DFT results

harmonic transition-state theory on optB88-vdW//rev-vdW-DF2 run on surface reaction Ni(CH3)Cl_ads → NiCl_ads + CH3_ads on NiAl(100), Al termination (remark: the same calculation in rev-vdW-DF2 missed its lab check on barriers; the saddle has no imaginary mode on a rigid slab) finished: log10 of the forward rate constant in s⁻¹ (200 °C) = 8.4, log10 of the forward rate constant in s⁻¹ (300 °C) = 9.2, log10 of the forward rate constant in s⁻¹ (400 °C) = 9.8, log10 of the backward rate constant in s⁻¹ (300 °C, per site at unit coverages) = 6.4